monoclinic Pt2SSe2Te in P21, no. 4, freestanding sheet, 4 layers by r²SCAN+rVV10 -> calculated lowest direct band-gap energy E_dir 0.537 eV
ScWN3 in P21/m by HSE06 hybrid DFT -> calculated lowest direct band-gap energy E_dir 2.780 eV
rhombohedral ZnCd2BeS4 in R3m, no. 160, (11-20)-oriented surface, 5.8 Å film by HSE06 hybrid DFT -> calculated lowest direct band-gap energy E_dir 3.182 eV
SnPbCa2O6, thin (010)-oriented layer, about 12 Å thick (on the ordered crystal's own axes), with S for the outermost O by HSE12 -> calculated lowest direct band-gap energy E_dir 2.321 eV
NaAg2AsO4 in I-42m, (100) surface, 7.4 Å film by HSE06 hybrid DFT -> calculated lowest direct band-gap energy E_dir 2.249 eV
CdGePAs in Cc, (010) surface, 16.5 Å film by DFT-LDA -> calculated lowest direct band-gap energy E_dir 0.772 eV
wurtzite MgS in P63mc, (11-20) surface, 14.1 Å film by HSE06 hybrid DFT -> calculated lowest direct band-gap energy E_dir 4.527 eV
hexagonal BiCuBa in P-6m2, no. 187, (11-20)-oriented surface, 11.6 Å film by HISS -> calculated lowest direct band-gap energy E_dir 0.646 eV